Calculated properties

Task: estimate the DFT-PBEsol result for ordered Hf0.5Zr0.5Ni3 (#187) (-1.5% (10-10) biaxial strain, out-of-plane dimension fixed).
Answer: mean NN distance 2.464 Å, shortest Zr nearest-neighbour distance 2.571 Å and distance from zirconium to the furthest atom in its first coordination sphere 2.628 Å

Task: estimate the PET-OMat-S (machine-learned potential) result for Fe4Co3Mn (Im-3m).
Answer: cell volume per atom 11.3 A^3/atom

Task: estimate the PET-OMAD-S (machine-learned potential) result for In5GaAs6 (#6).
Answer: softest optical mode frequency at q = 0 (negative if unstable) 38.02 cm-1

Q: What does DFT (LDA) give for CrMnSe2 (#123)?
A: The electronic DOS in a window of about ±0.2 eV centered on the Fermi energy is 0.706 states/eV per atom, the average electron speed at the Fermi level is 5.070 10⁵ m/s, the degree of spin polarisation around EF is -1.94 % and the highest spin moment of any atom is 3.571 μB.